| Compound | Case | Functional | Remark | Result |
|---|---|---|---|---|
| vacuum-separated ZrO2 (001) slab containing 8 cation layers and constructed from the monoclinic structure (space group P21/c) | pristine surface | one-shot HSE06 on r²SCAN+rVV10 orbitals and geometries | not checked against measurements; the k-mesh can miss a band edge | average bulk-based EA of the two surfaces 3.02 eV |
| vacuum-separated HfO2 (101) slab containing 8 cation planes and constructed from the non-centrosymmetric orthorhombic structure (space group Pca2_1) | spontaneous polarization along c, positive termination takes up 2 OH⁻ and negative termination 2 H⁺, both per 36 Å² | one-shot HSE06 on r²SCAN+rVV10 orbitals and geometries | not checked against measurements; sensitive to the arrangement of H; the k-mesh can miss a band edge | electron affinity from the bulk CBM at the positive polar surface -0.02 eV; EA (bulk band edge, negative polar face) -0.02 eV |
| a free-standing (010) film of 6 cation layers cut from monoclinic (P21/c) Hf0.5Zr0.5O2 | Hf and Zr in alternate planes, with 1 × (O replaced by 2 F) on each face per 27 Å² cell | one-shot HSE06 on r²SCAN+rVV10 orbitals and geometries | not checked against measurements; the k-mesh can miss a band edge | EA (bulk band edge, higher-vacuum-level surface) 3.56 eV; bulk-referenced electron affinity (lower-vacuum-level side) 3.29 eV |